First-principles data

Formula & Symmetry & Theory & Ratio of absorption cross-section to particle volume for a small sphere suspended in water at wavelengths of 400 to 700 nm [μm²/μm³] & Ratio of absorption cross-section to particle volume for a small sphere suspended in water at wavelengths of 700 to 1350 nm [μm²/μm³] \\
\hline
Ho2RhGe2 & C2/m & r2SCAN meta-GGA & 15 & 6.3 \\